Calculations on an O atom (bonded to 1 In and 3 Zn at 1.93 to 2.16 Å) in amorphous InGaZnO4 quenched at 270 K/ps (pristine structure from quench run 1) with r2SCAN meta-GGA (remark: such values missed their lab check; a learned potential made the glass) yield a ¹⁷O quadrupole coupling C_Q (eQV_zz/h) of -1.07 MHz and an asymmetry parameter of the nuclear quadrupole interaction of 0.56.